We ran HISS on Tc substituting for Si in alpha-quartz SiO2 in P3221, trigonal (spin-polarized, total moment 1 μB at charge state +2 and 2 μB at charge state +1) (remark: such values missed their lab check) and found that its vertical emission energy for radiative electron capture at charge state +2 is 6.74 eV and its vertical optical ionization energy, hole to the valence band, initial charge state +2 is 2.24 eV.
When an O atom (bonded to 4 Zn; 3.74 Å from the defect) at an O vacancy holding one H (charge +1; as H on metal; the missing O was bonded to 1 In and 3 Zn; nearest metals In at 1.8 Å, Zn at 2.1 Å, Zn at 2.2 Å, Zn at 2.2 Å and In at 3.3 Å) in amorphous In-Zn mixed oxide with a molar In-to-Zn ratio of 1:3 is calculated with LAK on r2SCAN geometries (remark: such values missed their lab check; a learned potential made the glass; the sign means little, as η is near 1), the ¹⁷O C_Q is -1.12 MHz.
When the dissociation of BOC(CH3)(CHC(CH3)(O))* into acac* and B* on Ir(100) (acac: acetylacetonate) is calculated with rev-vdW-DF2 (remark: not checked against measurements), the reaction energy for separately adsorbed reactants and products is 0.17 eV.
We ran LAK on r2SCAN geometries on an O atom (bonded to 2 In and 1 Ga; 3.09 Å from the defect) at interstitial H (charge -1; as a hydroxyl; nearest metals Zn at 2.4 Å, In at 2.5 Å, Zn at 2.7 Å, In at 2.9 Å and In at 3.0 Å) in amorphous In-Ga-Zn-O (In:Ga:Zn = 2:1:2) (remark: such values missed their lab check; a learned potential made the glass; it may ionize in a larger cell; metals trap two of the electrons, and in HSE06 such forms are almost never as stable as charge +1) and found that its ¹⁷O C_Q is 5.89 MHz.
We ran HSE06+D3(BJ) on a W vacancy near the interface of amorphous HfO2 on monolayer WSe2 (3.2 Å into the monolayer WSe2 from interface 1, at a site bonded to 6 Se) (remark: one site in one model; a metastable level; the carrier is trapped on other atoms nearby; the defect moves or rebonds away from this site; this method missed its lab check; includes rebonding) and found that its vertical 0 → -1 transition level above the valence band maximum of monolayer WSe2 is 1.41 eV, its lattice relaxation energy following the vertical 0 → -1 transition is 0.91 eV, its vertical -1 → 0 transition level above the valence band maximum of monolayer WSe2 is 0.17 eV, its lattice relaxation energy following the vertical -1 → 0 transition is 0.33 eV and its 1D configuration coordinate offset ΔQ, charge states 0/-1 is 18.6 amu^½ Å.
When Mn substituting for Hf in HfSiO4 in I41/amd, tetragonal (charge +2, spin 5/2, about Cs symmetry, nucleus: O with 1 Si at 1.72 Å and 1 Mn at 2.07 Å, 2.07 Å from the atom with the most spin) is calculated with PBEsol on HSE06 geometries, the isotropic ¹⁷O hyperfine constant A_iso is -21.1 MHz, the ¹⁷O anisotropic HFCC A_aniso (A∥ = A_iso + 2A_aniso) is 9.75 MHz and the atomic spin population (Voronoi partitioning) is 0.637 electrons.
We ran r2SCAN on the pair of substitutional Ge on the Si site and off-centre substitutional O on the Ni site in NiSi in Pnma, orthorhombic (MnP structure, 96-atom host supercell) (remark: not checked against measurements; may include binding to the vacancy beside O) and found that its binding energy Eb in the most energetically favorable arrangement identified (positive values indicate attraction) is 0.277 eV.
When interstitial Ti in InAlP2 in P-4m2 is calculated with r2SCAN (remark: this charge state isn't settled), the Q_Bader(Ti), q = -1 is 0.90 e.
We ran rev-vdW-DF2 on an ordered monolayer of the alcohol C12H26O (R-OH → RO* + H*, R = dodecyl, H* on a surface anion) on clean RuO2(110) (Γ = 5.1 molecules nm⁻², 2/cell) (remark: not checked against measurements; r2SCAN+rVV10's magnetism here may be an artefact) and found that its work function of the unfunctionalized surface is 5.70 eV.
When SiFI3/CoSi2(110) with mixed Co/Si termination is calculated with detailed balance with unit sticking on r2SCAN+rVV10//rev-vdW-DF2 (remark: the same calculation in rev-vdW-DF2 missed its lab check on binding energies), the base-10 logarithm of the desorption rate constant in s⁻¹ at 200 °C is 5.7, the base-10 logarithm of the desorption rate constant in s⁻¹ at 300 °C is 7.7 and the base-10 logarithm of the desorption rate constant in s⁻¹ at 400 °C is 9.0.
We ran PBE0-D3(BJ)//ωB97X-D3(BJ) on the gas-phase addition MoO2(acac)2 + BCl3 → MoO(BCl2O)(acac)2Cl (acac: acetylacetonate) (remark: not checked against measurements) and found that its ΔH_rxn at 298 K is -23.3 kJ mol⁻¹.
We ran r2SCAN-D4/SMD//B3LYP-D4 with no outer waters on the aqueous conversion of [Zr(C3H6NO3)(OH)3(H2O)] (distorted octahedral, singlet, ligand bound by 1 amine N and 1 carboxyl O, protonated at alcohol O) to [Zr(C3H6NO3)(OH)3(H2O)2] (octahedral, singlet, ligand bound by 1 carboxyl O, protonated at alcohol O) (balanced by liquid water; ligand, in any protonation state: L-serinate) (remark: not checked against measurements) and found that its Gibbs energy change under standard-state conditions at 25 °C is 10.1 kJ mol⁻¹.
We ran PBEsol on the band of the O-H stretch of hydrogen-bonded OH bonded to two Hf (one mode per cell) at the reacting site before the step O-H* + RuCp2 → O-Ru(C5H5)* + CpH on hydroxylated m-HfO2(-111) with 2.3 terminal and 2.3 bridging OH groups per nm² (computational cell 1.3 nm² in area) (remark: such values missed their lab check in r2SCAN+rVV10) and found that its harmonic frequency is 2691 cm^-1.
We ran HSE06 on an O vacancy near the interface of amorphous SiO2 on β-Ga2O3(-201) (1.0 Å into the β-Ga2O3 from interface 1, total charge +2, reaction: H in the O vacancy + H on a nearby anion → the vacancy + H2) (remark: one path at one site in one model; not checked against measurements) and found that its ΔE‡ (forward) is 1.51 eV, its backward barrier is 1.31 eV and its ΔE_rxn is 0.20 eV.
We ran r2SCAN on N substituting for P adjacent to O substituting for P in GaP (charge -1, C1 symmetry, local vibrational mode: the 3rd highest of 5) (remark: the cell may be too small) and found that its mode kinetic energy fraction on the defect N is 0.91, its fractional contribution to the mode kinetic energy from a Ga neighbour 2.05 Å away from the N of the defect is 0.02 and its displacement angle θ relative to ⟨110⟩ (defect N) is 11 °.
We ran r2SCAN+rVV10 on a short-circuited W(110)/wurtzite Al0.67Sc0.33N(0001)/W(110) capacitor (8 cation planes thick, ordered alloy with zigzag chains of the rarer cation, bcc W strained to fit the film, abrupt single-domain model, with 2/3 N added for each outermost cation at its top interface, polarized away from the top interface) (remark: not checked against measurements; an electrode reconstructed; includes any change in the interface's reconstruction) and found that its energy relative to the stoichiometric interface (N2 reference at 0 K, uncorrected) is -0.82 eV per N added.
When the gas-phase dissociation SiMe3(hfac) → SiMe2(hfac) + CH3 (hfac: hexafluoroacetylacetonato) is calculated with ωB97M-V//ωB97X-D3(BJ) (remark: not checked against measurements), the energy required to break the bond at T = 0 K is 1.53 eV.
We ran r2SCAN on B substituting for Ga at a c-type threading screw dislocation (TSD) in GaN in P63mc, hexagonal (Burgers vector b = [0001], ξ ∥ [0001], most stable core structure found, defect spacing of 10.4 Å along the dislocation line) (remark: this method missed its lab check in Si; the core shifts or is rebuilt, so it depends on the defects' spacing) and found that its defect–dislocation binding energy at midgap EF, q = +2 at the core and q = 0 in the bulk, positive for attraction is 2.17 eV and its defect–dislocation binding energy for q = 0, positive for attraction is 2.02 eV.
We ran PBEsol on r2SCAN geometries on Cd migration by the vacancy mechanism in V2N in P-31m (on V's site, paired with a vacancy of V) (remark: the same calculation in r2SCAN missed its lab check) and found that its diffusion activation energy at constant vacancy concentration is 2.39 eV.
When an O3≡Si• dangling bond near the SiO2/Si0.75Ge0.25(110) interface, with the Si0.75Ge0.25 pseudomorphically strained to Si (4.3 Å into the amorphous SiO2 from interface 2, total charge 0, reaction: Si-H + HCl → Si-Cl + H2) is calculated with HISS (remark: one path at one site in one model; an end point may not be fully relaxed; not checked against measurements), the backward barrier is 2.67 eV.
We ran r2SCAN on vacancy-mediated migration of Zn in TiB2 in P6/mmm, hexagonal (substitutional on the Ti site, paired with V_Ti) (remark: not checked against measurements; an upper bound; activation energies built on it missed their lab check) and found that its migration barrier within the (001) plane is 5.08 eV, its upper-bound activation energy for migration in three dimensions is 8.77 eV and its E_saddle,max (solute hops) − E_min (solute–vacancy pair) is 0.52 eV.
When regular Al-O bonding site near the all-amorphous interface of Al2O3 on SiO2 (0.1 Å into the amorphous Al2O3 from interface 2, total charge 0, reaction: Al-O + H2 → Al-H + H-O) is calculated with r2SCAN+rVV10 (remark: one path at one site in one model; the bonds that change differ from those named; not checked against measurements), the ΔE_rxn is 0.89 eV.
We ran DD-r2SCAN on C on O's site in rutile SnO2 in P42/mnm (net spin 0 μB at charge +4 and 1 μB at charge +3, in a metastable form at charge +3) (remark: it has rearranged away from the named sites; one charge is never the lowest (negative U); the same atoms are lower as another defect; an unsure charge correction; from an extrapolated curve; such values missed their lab check) and found that its energy released on relaxing charge state +3 from the equilibrium geometry of charge state +4 to its own is 0.85 eV and its dimensionless Huang–Rhys coupling constant S for the defect relaxing in charge state +3 from its charge +4 geometry is 27.
When Sb substituting for N in AlN (spin-polarized, total moment 0 μB at charge state +6 and 1 μB at charge state +5) is calculated with HISS (remark: one charge is never the lowest (negative U); an unsure charge correction; this method missed its lab check), the (6+/5+) level relative to the valence band maximum is 1.37 eV and the (6+/5+) level's depth below the conduction band minimum is 5.25 eV.
When a Si atom (bonded to 3 Si at 2.34 to 2.35 Å; 2.6 Å from the defect's centre; 4.9 Å into the Si from the interface) at a Si vacancy with added 3 H (charge 0; spin moment 1 μB; 3.3 Å into the Si from the interface) in a stack of SiO2 on Si(001) (model 3) is calculated with HSE06 (remark: one small model of the interface), the IAO partial charge on Si in the ground state is -0.02 e.
When an adsorbed Bi 6-mer on O-modified W(110) (2×1 adlayer, θ = 1/2, threefold-coordinated sites) (before reaction with the surface) is calculated with r2SCAN+rVV10 (remark: this method missed its lab check; the flat form isn't level), the energy change on going from the flat-lying to the heaped or upright form is 0.14 eV.
We ran RPBE//rev-vdW-DF2 on I abstraction by adsorbed Al(CH3CH(CH2)CH3)2 from CuI* on Al/Cu-terminated η2-CuAl(001) (lattice axes ordered b < c < a), forming Al(CH3CH(CH2)CH3)2I* and Cu* (remark: this method puts whole depositions too far uphill) and found that its reaction energy for separately adsorbed reactants and products is 0.33 eV.
We ran r2SCAN on an O atom (bonded to 5 Zn; to 4 Zn without the defect; 3.20 Å from the defect) at interstitial H (charge +1; as a hydroxyl; nearest metals Zn at 2.4 Å, Zn at 2.5 Å, Ga at 2.6 Å, Zn at 2.7 Å and Ga at 3.4 Å) in amorphous Ga-Zn oxide (Ga:Zn = 1:2) (remark: not checked against measurements; a learned potential made the glass; includes a lasting rearrangement of the glass; without the cell's charged background, about 0.2 eV higher per unit of positive charge; with the core hole its sign may differ) and found that its initial-state O 1s core-level shift (CLS) from the mean O binding energy in the defect-free film is 0.56 eV and its O 1s BE shift (initial state only, same atom, defective minus pristine) is 0.32 eV.
When N on O's site near the interface of amorphous SiO2 on amorphous InGaZnO4 (1.3 Å into the amorphous SiO2 from interface 1, at a site bonded to 2 Si + 1 Zn, Fermi level at the VBM of amorphous InGaZnO4, against N2 molecules and O2 molecules) is calculated with HSE06 (remark: one site in one model; not checked against measurements), the formation energy of the +1 charge state is 4.10 eV, the formation energy of the 0 charge state is 5.07 eV and the formation energy of the -1 charge state is 6.98 eV.
When an adsorbed niobium cluster of 4 atoms on clean distorted cubic TaN(100) (minimum-energy configuration found, non-reacted with the surface) is calculated with PBEsol (remark: the same calculation in r2SCAN+rVV10 missed its lab check; rests on an intact structure that is metastable against reacting with the surface; a soft, vacancy-free slab, unlike the real crystal), the energy gain per atom on clustering of isolated adatoms (positive if clustering is favorable) is 1.61 eV, the E_(N−1) + E1 − EN (adsorbed clusters and isolated adatom) is 2.78 eV, the excess energy per atom relative to the bulk metal is 1.12 eV and the energy to split into supported clusters of 2 and 2 atoms is 2.42 eV.
We ran LC-ωPBE-D3(BJ)/SMD//B3LYP-D4 on the aqueous cleavage of the In-N bond of InCl2(H2O)-NHIn(OH)2(H2O) (a cluster model of InN) by H2O2 (keeping its O-O bond) (3 further explicit waters, etchant at 1 mol/L, a path on which the metal first binds the new group) (remark: this method missed its lab check; the metal has fewer neighbors than in many solids, so may react far more easily than its film; the metal may hold too few waters; ωB97M-V's barriers on metals are below measured ones; forms with a further bridge, which can be much lower, were left out) and found that its Gibbs energy of activation at 25 °C taken as the largest increase from the reactants or any preceding minimum is 66.0 kJ mol⁻¹ and its decadic logarithm of the Eyring–Polanyi rate per bond in s⁻¹ at 25 °C with etchant at 1 mol dm⁻³ is 1.2.
We ran PBEsol on orthorhombic antipolar HfO2 (space group No. 61, Pbca) containing scandium on 3.12% and phosphorus on 3.12% of its cation sites (zero stress, one Hf30ScPO64 special quasirandom structure (SQS)) (remark: not checked against measurements) and found that its pseudocubic short-axis length is 4.988 Å, its intermediate pseudocubic lattice constant is 5.061 Å and its longest cell edge in the pseudocubic setting is 5.227 Å.